DFT results

Ni7Au6Ge2 (space group Fd-3m); DFT (PBE); volume: 14.6 A^3/atom